First-principles data

Calculations on In substituting for W (next to 6 S) in W2S3Te in P-3m1 (25% In) with PBE+D3(BJ) (remark: doubtful) yield a net spin moment of the cell of 0.144 μB and a largest spin moment on one atom of 0.041 μB.
Calculations on a neutral As vacancy in MnAs2O6 in P-31m (27-atom cell) with r2SCAN meta-GGA yield a net spin moment of the cell of 10 μB and a largest spin moment on one atom of 3.142 μB.
Calculations on a neutral iron vacancy in rhombohedral BFO in R3c (40-atom cell) with GGA-PBEsol yield a net spin moment of the cell of 2 μB and a largest spin moment on one atom of 3.409 μB.
With GGA-PBEsol, we obtain for As substituting for Te (site 3 of 3) in Mg4STe3 in P3m1 (1 in 12) (remark: doubtful: the moment doesn't fit the electron count, so bands are partly filled on this k-mesh) a net spin moment of the cell of 0.780 μB and a largest spin moment on one atom of 0.186 μB.
With r2SCAN meta-GGA, we obtain for Cu substituting for Zn in Cd3ZnSe2Te2 in P3m1 (1 in 4) (remark: doubtful: the moment doesn't fit the electron count, so bands are partly filled on this k-mesh) a net spin moment of the cell of 0.548 μB and a largest spin moment on one atom of 0.224 μB.
With DFT-LDA, we obtain for molybdenum-site iron (next to 6 Se) in ordered MoS₀.₅Se₁.₅ in P3m1 (1 in 8) (remark: doubtful) a net spin moment of the cell of 2 μB.
With r2SCAN+D3(BJ), we obtain for a neutral aluminum vacancy (site 5 of 8) in ordered AlP₀.₈₇₅As₀.₁₂₅ in R3m (48-atom cell) (remark: doubtful) a net spin moment of the cell of 2.971 μB.
Calculations on Pb substituting for In (next to 1 As and 3 P) in CuPt-ordered In2PAs in R3m (1 in 14) with r2SCAN meta-GGA (remark: doubtful) yield a net spin moment of the cell of 0.250 μB and a largest spin moment on one atom of 0.022 μB.
Calculations on zinc-site gold in BeZnSe₂ in I4̄2d (1 in 8) with RPBE (remark: doubtful) yield a net spin moment of the cell of 0.243 μB and a largest spin moment on one atom of 0.053 μB.
With r2SCAN meta-GGA, we obtain for a neutral Zn vacancy in ScZnAlO4 in R3m (28-atom cell) a net spin moment of the cell of 2 μB and a largest spin moment on one atom of 0.447 μB.
With DFT-LDA, we obtain for gallium-site tin in ordered In₀.₅Ga₀.₅AlO₃ in R3 (1 in 4) (remark: doubtful) a net spin moment of the cell of 0.377 μB and a largest spin moment on one atom of 0.083 μB.
Calculations on hafnium-site vanadium (site 3 of 3) in ordered Hf₁.₅Zr₁.₅N₂O₃ in Cm (11.1% V) with r2SCAN+D3(BJ)-ATM yield a net spin moment of the cell of 1 μB and a largest spin moment on one atom of 0.837 μB.
Calculations on zinc-site gold in ZnGa₂O₄ (zinc gallate) in I4₁/amd (1 in 4) with GGA-PBEsol yield a net spin moment of the cell of 0.999 μB and a largest spin moment on one atom of 0.468 μB.
With GGA-PBEsol, we obtain for a neutral iodine vacancy in ordered Rb₀.₅K₀.₅Br₀.₅I₀.₅ in P4/mmm (32-atom cell) a net spin moment of the cell of 1.001 μB and a largest spin moment on one atom of 0.009 μB.
Calculations on a neutral bromine interstitial in α-beryllium bromide (30-atom cell) with PBE+D3(BJ) yield a net spin moment of the cell of 1 μB and a largest spin moment on one atom of 0.340 μB.
Calculations on oxygen-site nitrogen (site 2 of 6) in ordered Hf₀.₅Zr₀.₂₅Ti₀.₂₅O₂ in Pmm2 (1 in 16) with PW91 yield a net spin moment of the cell of 1 μB and a largest spin moment on one atom of 0.721 μB.